- adsorbate-free W(110), Zr atom (bonded to 3 N, H and 2 C, and to W of the surface) of intact adsorbed ZrCp(NMe2)3, coverage 0.88 per nm²: RPBE ΔSCF on r2SCAN+rVV10 geometries (remark: not checked against measurements; partly dissociated, with a bond stretched by over 18%; less sure for a transition metal in a compound) core-level Zr 3d5/2 binding-energy shift (relative to Zr bonded to 3 N and 5 C in gaseous ZrCp(NMe2)3, after adding the adsorbate-free surface's work function) -0.65 eV